First-principles data

We ran r2SCAN on Ba2Hg2As in No. 166 and found that its ratio of the second-greatest to the greatest of the three principal plasma energies is 1. When HgTaS2 in No. 26 is calculated with r2SCAN+rVV10, the ratio of the second-greatest to the greatest of the three principal plasma energies is 0.53.